At the RPBE level, a single B adatom on Rh(110) (remark: the same calculation in r2SCAN+rVV10 missed its lab check on barriers) shows an Ea for hopping along the fast-diffusion direction of 0.460 eV and an activation energy for adatom hopping in the second easiest direction of 1.239 eV. At the rev-vdW-DF2 level, a single Ge adatom on Ge(100)-(2×1), with one H on each dimer atom (remark: the same calculation in r2SCAN+rVV10 missed its lab check on barriers) shows an Ea for hopping along the fast-diffusion direction of 1.020 eV and an activation energy for adatom hopping in the second easiest direction of 1.306 eV.